Computed values

We ran r2SCAN on MgTi4O8 (R-3m) and found that its average DOS within approximately ±0.4 eV of the Fermi level is 0.330 states/eV per atom.
We ran PBEsol on LaRh$_3$ (R$\bar{3}$m, #166) (pressurized to 12 GPa) and found that its average DOS within approximately ±0.4 eV of the Fermi level is 0.902 states/eV per atom.
When Mo$_2$NbReS$_8$ (P3m1) is calculated with PBE+D3(BJ), the average DOS within approximately ±0.4 eV of the Fermi level is 0.372 states/eV per atom and the spin polarization near the Fermi level is 11.57 %.
When Ge$_5$S$_3$Se$_7$ (Cm, #8) is calculated with rev-vdW-DF2, the average DOS within approximately ±0.4 eV of the Fermi level is 0.273 states/eV per atom.
When Hf$_5$TiC$_2$N$_4$ (P$\bar{3}$m1, #164) is calculated with PBE, the average DOS within approximately ±0.4 eV of the Fermi level is 0.276 states/eV per atom.
When WS$_2$ (tungsten disulfide) (Pa$\bar{3}$, #205) (pressurized to 3 GPa) is calculated with GFN1-xTB (tight binding), the average DOS within approximately ±0.4 eV of the Fermi level is 1.210 states/eV per atom and the relative enthalpy ΔH vs. the R3m polymorph is 463.0 meV atom⁻¹.
When HfTi$_2$Nb$_3$N$_6$ (C2/m, #12) (uniaxial [001] strain of +2%, laterally clamped) is calculated with PBEsol, the average DOS within approximately ±0.4 eV of the Fermi level is 0.434 states/eV per atom, the strain-induced change in total energy is 6.456 meV atom⁻¹ and the applied uniaxial stress (σ > 0 for tension) is 9.823 GPa.
When La$_2$MoAl$_8$ (P4/mmm, #123) is calculated with r2SCAN+rVV10, the average DOS within approximately ±0.4 eV of the Fermi level is 0.554 states/eV per atom.